[r²SCAN+rVV10] Y2CClF in P321, No. 150: formation enthalpy = -2.25 eV/atom
[DFT-r2SCAN] BaZnAsF in P4/nmm, No. 129: formation enthalpy = -2.12 eV/atom
[the study of doping limits (r²SCAN, against HSE06's band edges)] ZnAl4SiAs6 in I-42d, No. 122: E_F − E_V at the p-type doping limit = 0.28 eV, n-type doping limit below the CBM = 0.77 eV, doping limit (lesser of n-type and p-type) = 0.28 eV
[r²SCAN+rVV10] SO2F2 in Fmm2, No. 42: density ρ = 2.48 g/cm^3, energy relative to competing phases = -81 meV/atom, crystal binding energy relative to isolated atoms = 3.78 eV/atom